Simulation summary

Q: What does ensemble Monte Carlo (on r2SCAN's valleys corrected by HSE06) give for Zn3Be2S5 in Cm (bands: hse06, direction: fastest, kelvin: 300, field: 100, length: 50)?
A: The electron mobility along the field by Monte Carlo is 260 cm²/(V s).